| compound | symmetry | case | functional | remark | D(E) averaged from about 0.4 eV below to about 0.4 eV above E$_{F}$ [states/eV per atom] |
|---|---|---|---|---|---|
| ZrSi2 | Cmcm | - | r²SCAN+D3(BJ)-ATM | - | 0.228 |
| Zr3Ta3Al2C4 | P-3m1 | neutral Al vacancy, 36-atom cell | DFT-r2SCAN | - | 0.409 |
| MgPb2 | P-6m2 | Sb substituting for Pb (next to 6 Mg and 6 Pb), 1 in 16 | DFT-PBEsol | doubtful | 0.440 |
| tetragonal FeZr$_{2}$ | - | - | DFT-r2SCAN | - | 0.968 |
| BiIn$_{2}$Sb | P4mm | Ge substituting for Bi, 1-in-8 replacement | PBE+D3(BJ) | doubtful | 0.341 |
| GeSi$_{2}$Sn | R3m | Mg substituting for Sn, 1-in-7 replacement | DFT-r2SCAN | - | 0.142 |
| SSeZr | P-6m2 | neutral Zr vacancy (next to 6 S), 24-atom simulation cell | DFT (LDA) | - | 0.379 |
| Ca$_{4}$In$_{2}$N | I4$_{1}$/amd | - | DFT-r2SCAN | - | 0.272 |
| NbPb$_{2}$ | P6$_{2}$22 | Mo substituting for Nb, Mo doping level: 16.7% | DFT-PBE | - | 0.653 |
| pyrite-type nickel disulfide | - | - | PW91 | - | 0.757 |
| 1T-iridium ditelluride | - | Si substituting for Ir, 1-in-9 replacement | DFT (LDA) | - | 0.475 |
| Au$_{3}$InO$_{2}$ | Pmma | - | revPBE | - | 0.179 |